compound & symmetry & functional & density of states within about 0.4 eV of the Fermi level [states/eV per atom] \\
\hline
YRh & P21/m & r2SCAN+SOC & 0.404 \\